{"formula": "ordered Cs₁.₅K₀.₅Se", "sg": "No. 115", "xc": "r2SCAN meta-GGA", "electron effective mass [m0]": 0.35}